Computed values

- alpha-aluminium oxide (R-3c, rhombohedral), pair made of a C-on-O substitution and a F-on-O substitution, charge -3, C1 symmetry, atom: the defect's F, with 2 Al as neighbours: r2SCAN largest eigenvalue of the on-site force-constant matrix (all other atoms held fixed) 18.8 eV/Å², on-site force constant along the intermediate principal axis (all other atoms fixed) 12.2 eV/Å², smallest eigenvalue of the on-site force-constant matrix with all other atoms held fixed 8.32 eV/Å²